Simulation summary

With MGGAC, we obtain for the (100) surface plane of LaRuPdSi2 in I-4m2 (thickness t = 10.3 Å) a workfunction of 4.02 eV. With vdW-DF2, we obtain for the (10-10) surface plane of KBaBi in P63/mmc (thickness t = 10.5 Å) a workfunction of 3.74 eV. With r²SCAN, we obtain for the (110) surface plane of MoPt2SiGe2 in Pmc21 (thickness t = 9.9 Å) a workfunction of 4.81 eV. Calculations on Cl substituting for S in a sheet of Cu2VS4 (1 in 16) with r²SCAN yield a workfunction of 6.02 eV.